First-principles data

## w-AlN, nearest-neighbor B_{Al}–C_{N} pair, charge +2, spin 1/2, about Cs symmetry, nucleus: Al with 4 N at 1.86 to 2.02 Å, 3.13 Å from the atom with the most spin, mean of 2 alike
r2SCAN on HSE06 geometries results
remark: the isotropic part lacks core polarization
a_iso(²⁷Al): 36.1 MHz
²⁷Al anisotropic hyperfine constant b (A∥ = a + 2b): 3.30 MHz